Simulation summary

## YIn(AsO$_{4}$)$_{2}$ (#119)
r²SCAN results
bulk modulus K: 142 GPa

## (111)-oriented Ni surface (#225)
r²SCAN results
remark: on (111)
r2SCAN CO$_{2}$(g) dissociative chemisorption barrier: 0.407 eV
energy of the CO$_{2}$ dissociation transition state with the r2SCAN functional: 0.41 eV
adsorption energy ΔE$_{ads}$ of CO$_{2}$ dissociated into neighboring fragments, calculated with r2SCAN: -0.79 eV

## Zr4ON3 (Cmmm), (130) surface
r²SCAN results
surface formation energy: 1.9 J m-2

## (10$\bar{1}$0)-oriented KMo$_{3}$Te$_{3}$ surface (#176)
RPBE results
remark: relaxed again to a volume 10% larger than its try's
energy of hydrogen adsorption with the revised Perdew–Burke–Ernzerhof (RPBE) functional: 0.89 eV
*OH adsorption energy ΔE from RPBE: 0.07 eV
E$_{ads}$(H) − E$_{ads}$(OH) (RPBE): 0.82 eV